DFT results

When the reaction CC(O)CHC(O)O* → OC(O)CHCO* + C* on Pt(111) is calculated with rev-vdW-DF2 (remark: not checked against measurements), the ΔE$_{r}$ (each adsorbed species calculated separately) is -0.44 eV.
When the reaction O-H* + InMe3 → O-InMe2* + CH4 (first ligand exchange) on monoclinic HfO$_{2}$($\bar{1}$11), hydroxylated with 2.3 nm⁻² terminal OH, 2.3 nm⁻² bridging OH and 2.3 nm⁻² H$_{2}$O (cell cross-section 1.31 nm² parallel to the surface) is calculated with HSE06-D3(BJ)//r2SCAN+rVV10 (remark: not checked against measurements), the overall reaction energy, from separated reactants to separated products is -2.23 eV, the reaction energy to the adsorbed product state, referenced to the separated reactants, before desorption is -2.46 eV and the ΔE$_{des}$ of the gaseous product is 0.23 eV.